DFT results

When a neutral vacant Rh site (Va_{Rh}) in LaMgRh4 [F-43m, #216] (24-atom supercell, elemental reference states) is calculated with DFT-HSE06 (remark: doubtful: it includes the strain energy of another functional's geometry), the ΔEf is 1.50 eV.

When a Pt atom occupying an Ir lattice site (Pt_{Ir}) (site 2 of 2) in FeIr6W [P4/mmm, #123] (1 in every 24 substituted) is calculated with DFT-r2SCAN, the average DOS within approximately ±0.4 eV of the Fermi level is 0.582 states/eV per atom, the total spin magnetic moment of the cell is 0.000 μ_B and the largest atomic spin magnetic moment is 3.442 μ_B.